Q: What does LAK give for Re2C in P6_3/mmc (relaxed using the r2SCAN functional)?
A: The (ρ₀λ)_a, constant mean free path is 16.3 ×10⁻¹⁶ Ω m², the c-axis ρ₀λ figure of merit in the constant-mean-free-path approximation is 6.88 ×10⁻¹⁶ Ω m² and the ρλ (constant λ, from direction-averaged σ) is 11.2 ×10⁻¹⁶ Ω m².